First-principles data

With DD-RSH-CAM, we obtain for As on O's site in MgO in Fm-3m (remark: this method missed its lab check on levels) a ZPL (h⁺ capture at q = -1) of 4.60 eV, a Franck–Condon shift for hole capture at charge -1 of 1.16 eV, a mean phonon energy ħω for hole capture at q = -1 of 72 meV, a lower limit on the Huang–Rhys factor for hole capture by a center of charge -1 of 16.2, a classical hole capture barrier (q = -1) of 2.55 eV and a peak photon energy emitted if hole capture by the -1 charge state is radiative of 3.44 eV.